* Ni2RhSc [P4/mmm, no. 123]: GAM net magnetic moment μ 0.3 μ_B/atom
* TiO2(B) [C2/m], +2.25% shear strain between [001] and [010]: r2SCAN+D3(BJ)-ATM calculated lowest direct bandgap 3.398 eV; vs lab value: unstrained TiO2 (anatase, I41/amd): smallest direct gap = 3.5 eV
* BCLa2Rh6 [Fm-3m, no. 225], cell parameters taken from Sm2Rh6BC: r2SCAN DOS within ~0.2 eV of E_F 0.478 states/eV per atom
* MgZn2F6 [P-31m]: PBEsol lowest ω_opt(Γ) (< 0 if imaginary) 80.05 cm^-1, direction-averaged optical dielectric constant 2.408, isotropically averaged refractive index n(λ → ∞) 1.552, refractive index difference n_e − n_o -0.049
* MgPd6Sr [P4/mmm, no. 123]: PBEsol cell volume per atom 16 Å³ per atom
* BrF2K3 [Immm, no. 71], uniaxially strained by +1.5% along [100]: HSE06 cell volume per atom 26 Å³ per atom
* AgHgPTe4 [Pc]: PBEsol Debye temperature from elastic wave velocities 162.8 K
* ordered Cs0.5K0.5NaSe [P4mm, no. 99]: PBEsol cell volume per atom 31 Å³ per atom